Computed values

With PBE, we obtain for SnZrSr₂O₆ in C2/m ((001) plane strained biaxially by +0.75%) a volume of 14.1 Å³/atom.
With PBEsol, we obtain for ZrCu in Cm ((010) plane strained biaxially by -2%) a volume of 16.5 Å³/atom.
With PET-OMAD-S (machine-learned potential), we obtain for TaWN in P3m1 a volume of 12.6 Å³/atom.
Calculations on TiW₂N₃ in P-6m2 with PBE yield a volume of 10.1 Å³/atom.